Computed values

Within PET-OMAD-S (machine-learned potential), ZrVMo2N4 (P2/m) (P2/m order with 22% unlike pairs) is found to have an energy relative to the P2/m order with 44% unlike pairs of 18.01 meV/atom.